{"formula": "AgSeSTaO7", "sg": "Ama2", "xc": "rev-vdW-DF2", "E_form [eV atom⁻¹]": -1.56}
{"formula": "Li3AlGa2O6", "sg": "Cm", "xc": "DFT (LDA)", "remark": "doubtful: it includes the strain energy of another functional's geometry", "E_form [eV atom⁻¹]": -2.35}